ThIr2BeSi [P4/nmm] / r2SCAN meta-GGA / E_form: -0.95 eV atom⁻¹
MoF3 [Pm-3m] / r2SCAN linear response, Monte Carlo / Néel point calculated by the linear-response method: 409 K [experiment: MoF3 (rhombohedral VF3 type): Néel temperature = 185 K]
CsAcO2 [R-3m] / r2SCAN+rVV10 / E_form: -2.80 eV atom⁻¹
NaYSn2Se4 [C2/m] / HSEsol / calculated band gap: 1.44 eV